Simulation summary

## Ga8TaTe7 (space group Pm), middle pair
SCAN+rVV10 results
remark: doubtful: it includes the strain energy of another functional's geometry
defect–defect interaction energy (negative if attractive): -1.342 eV

## Cd2Hg8S5Se5 (space group P1, No. 1)
PBE0 results
calculated largest Eg near the Fermi energy: 0.950 eV
calculated energy gap between occupied and unoccupied states: 0.950 eV

## ordered Sn0.8Ge0.2Se2 (space group C2/m, No. 12)
rVV10 results
ΔHf: -0.25 eV/atom

## (11-20)-oriented Ga3NPSb surface (space group P3m1, No. 156), 7.5 Å film
r2SCAN meta-GGA results
conduction band minimum below the vacuum level: 4.33 eV

## Bi4Te3SeS2 (space group Cm, No. 8)
HSE06+D3 results
average distance from Te to its 3 nearest neighbors: 3.012 Å
average distance from Se to its 3 nearest neighbors: 2.845 Å

## Ti6C2O (space group P42/mnm)
r2SCAN+D3(BJ)-ATM results
volume per atom: 12.6 Å³ per atom

## BaAgTeF (space group P4/nmm), Li substituting for Ag, 1 in 8
DD-RSH-CAM results
calculated largest Eg near the Fermi energy: 3.120 eV
calculated energy gap between occupied and unoccupied states: 3.120 eV

## Sc3AgAl3Ge2 (scandium silver aluminum germanide) (space group P-62m, No. 189)
r2SCAN+D3(BJ) results
volume per atom: 17.6 Å³ per atom

## HfNi4Si2 (space group P42/mnm), neutral Ni vacancy, 28-atom cell
AM05 results
electronic density of states near the Fermi level (within about 0.4 eV): 0.750 states/eV per atom

## LaCu2Bi2S2O4 (space group I4/mmm, No. 139), neutral sulfur vacancy defect (Vac_S), 33-atom cell
r2SCAN+D3(BJ) results
average nearest-neighbor outward relaxation at the defect site: 0.335 Å
maximum change in position of a host atom: 0.349 Å

## AlB2-type ScB2 (space group P6/mmm), P substituting for B, 1 in 16
SOGGA11 results
electronic density of states near the Fermi level (within about 0.4 eV): 0.296 states/eV per atom

## Zr3IrRhAuZn3 (space group P3, No. 143), indium atom occupying an iridium lattice site (In_Ir), 1 in 6
HSE06 hybrid DFT results
electronic density of states near the Fermi level (within about 0.4 eV): 0.493 states/eV per atom

## NaBeP (space group P4/nmm), (100) surface, 7.5 Å film
HSE06 hybrid DFT results
average nearest-neighbour interatomic distance: 2.377 Å
geometric slab thickness excluding atomic radii: 5.969 Å
minimum interatomic distance: 2.123 Å

## TaSe2 (tantalum selenide), niobium atom occupying a tantalum lattice site (Nb_Ta) in a sheet, 1 in 12
DFT (PBEsol) results
work function φ: 5.44 eV

## RhNi4Al5 (space group P4/mmm)
MACE-MPA-0 (machine-learned potential) results
volume per atom: 12.3 Å³ per atom

## Zr2InAl (space group P4/mmm), (110) surface, 6.5 Å film
r2SCAN+rVV10 results
surface formation energy: 1.67 J/m²

## intermetallic Mg4La3Sc (space group P4/mmm, No. 123)
HSE12s results
electronic density of states near the Fermi level (within about 0.4 eV): 0.897 states/eV per atom

## (110)-oriented intermetallic MnFe2Ni3 surface (space group Amm2, No. 38), 3.7 Å film
DFT (PBEsol) results
surface formation energy: 2.67 J/m²

## (010)-oriented TlHClBr surface (space group Cm, No. 8), 10.0 Å film
optB88-vdW results
remark: doubtful: it includes the strain energy of another functional's geometry
surface formation energy: 0.16 J/m²

## ZnSi2O5 (space group Cmcm, No. 63)
DFT (PBEsol) results
remark: doubtful
directional harmonic mean hole mass ⟨1/mh*⟩⁻¹: 3.210 m₀

## YVO3 (space group Pnma), (001) surface, 10.4 Å film
r2SCAN meta-GGA results
magnetization M: 0.40 μB per atom

## MgTa3B8 (magnesium tantalum boride) (space group P6/mmm, No. 191), silver atom occupying a magnesium lattice site (Ag_Mg), 1 in 4
HSE06 hybrid DFT results
electronic density of states near the Fermi level (within about 0.4 eV): 0.215 states/eV per atom

## intermetallic MoRuAl4 (space group Cmmm, No. 65)
DFT (PBEsol) results
volume per atom: 14.4 Å³ per atom

## intermetallic Ti3RhPt2 (space group P4/mmm, No. 123)
r2SCAN+SOC results
remark: doubtful: it includes the strain energy of another functional's geometry
ΔHf: -0.89 eV/atom